DFT results

Calculations on rock-salt ZrC (Fm$\bar{3}$m, no. 225) with PBEsol, quasi-harmonic to first order yield a PBEsol coefficient of linear thermal expansion (CLTE) at 300 K, averaged over the three axes of 5.6 ppm/°C, a DFT-PBEsol average linear TEC in the range 300–1000 K of 6.7 ppm/°C, an average Grüneisen parameter at 300 K (PBEsol) of 1.58 and a thermal pressure coefficient αK_T at 300 K (PBEsol) of 3.87 MPa/K. As measured, it has a linear thermal expansion coefficient of 6.66 10⁻⁶/K (cubic).
Calculations on Ta$_2$MoB$_2$ (P4/mbm, no. 127) with PBEsol, quasi-harmonic to first order yield a PBEsol coefficient of linear thermal expansion (CLTE) at 300 K, averaged over the three axes of 4.8 ppm/°C, a DFT-PBEsol average linear TEC in the range 300–1000 K of 5.7 ppm/°C and an average Grüneisen parameter at 300 K (PBEsol) of 1.54.
Calculations on LiBaBi (Pnma, no. 62) with PBEsol, quasi-harmonic to first order yield a PBEsol coefficient of linear thermal expansion (CLTE) at 300 K, averaged over the three axes of 21.6 ppm/°C, an average Grüneisen parameter at 300 K (PBEsol) of 1.46 and a thermal pressure coefficient αK_T at 300 K (PBEsol) of 1.84 MPa/K.
With PBEsol, quasi-harmonic to first order, we obtain for LaHfP$_2$ (R$\bar{3}$m, no. 166) a PBEsol coefficient of linear thermal expansion (CLTE) at 300 K, averaged over the three axes of 7.9 ppm/°C, a DFT-PBEsol average linear TEC in the range 300–1000 K of 8.5 ppm/°C, an average Grüneisen parameter at 300 K (PBEsol) of 1.45 and a thermal pressure coefficient αK_T at 300 K (PBEsol) of 2.59 MPa/K.